Computed values

At the HSE06 level, the (100) CdZnS2 surface in Pmn21 (film 7.9 angstroms in thickness) shows a calculated Eg^dir of 3.214 eV.

At the r²SCAN+D4 level, the (110) surface of InGaNAs in Pmc21 (16.4 Å film) shows a calculated Eg^dir of 0.661 eV.

According to HSE06, the (100) surface of Sr2TeH2 in I4/mmm (8.2 Å film) has a calculated Eg^dir of 1.246 eV.

According to MS1, the (101) Rb2TeAt6 surface in I4/m (film 6.7 angstroms in thickness) has a calculated Eg^dir of 1.681 eV.

According to LDA, the (11-20) Al2PSb surface in R3m (film 4.1 angstroms in thickness) has a calculated Eg^dir of 1.809 eV.

At the HSE06 level, the (100) surface of LaYBC2 in I4mm (7.5 Å film) shows a calculated Eg^dir of 0.227 eV.

According to HSE06, the (100) In2Ga2S3Se3 surface in C2 (film 4.8 angstroms in thickness) has a calculated Eg^dir of 1.601 eV.

At the HISS level, the (010) Sr2Bi2O2S3 surface in C2/m (film 5.9 angstroms in thickness) (remark: doubtful) shows a calculated Eg^dir of 0.557 eV.

At the HSE06 level, a two-dimensional crystal of Pb2HgO2Cl2 in C2/m (2 layers thick) shows a calculated Eg^dir of 3.531 eV.

According to r²SCAN, RbSrSb in P4/nmm has a calculated Eg^dir of 1.712 eV.

According to r²SCAN+D4, In3GaSe3S in Pmc21 has a calculated Eg^dir of 1.017 eV.

At the HSE03 level, a two-dimensional crystal of ZrSnPtS6 in Cm (1 ML) shows a calculated Eg^dir of 2.186 eV and an orientationally averaged effective hole mass (harmonic average) of 0.446 m₀.

According to HSE06, the (11-20) Hg3ZnSe2Te2 surface in R3m (film 4.4 angstroms in thickness) has a calculated Eg^dir of 2.187 eV.

According to SCAN+rVV10, the (11-20) surface of RbLaS2 in R-3m (8.5 Å film) has a calculated Eg^dir of 2.933 eV.

At the r²SCAN+SOC level, Cs2ZrCl4Br2 in C2/m shows a calculated Eg^dir of 3.645 eV.

According to HSE06, a (100) surface slab of CuGa2AsTe2 (thickness ≈ 10 Å, indices referred to the ordered cell, Bi substituted for the outermost As) (remark: doubtful) has a calculated Eg^dir of 0.362 eV.